Calculated properties

interstitial O near the interface of SiO2 on Si0.75Ge0.25(001) strained to Si (1.9 Å into the amorphous SiO2 from interface 1, bonded to 1 Ge + 2 Si at charge +1, bonded to 2 Si at charge -2) was studied in TASK (remark: one site in one model; one charge is only metastable; not converged with the cell's size; the same calculation in HSE06 missed its lab check), where its energy of the 0/-2 transition level relative to the valence-band edge of Si0.75Ge0.25 equals 1.45 eV and its energy of the -1/-2 transition level relative to the valence-band edge of Si0.75Ge0.25 equals 1.03 eV.